DFT results

compound  space group  case  functional  remark  transition level above the bulk valence band (0/-1, in the bulk) [eV]  transition level above the bulk valence band (-1/-2, in the bulk) [eV]
SiC  P6$_3$mc, #186  substitutional Fe on the Si site at the C core of the basal 90° Shockley partial dislocation, 4H polytype, Burgers vector 1/3⟨1-100⟩, line along ⟨11-20⟩, glide plane (0001), core structure: glide set, with the double-period reconstruction, one defect per 12.3 Å of line  HSE06 on r²SCAN geometries  not checked against measurements  0.88  2.86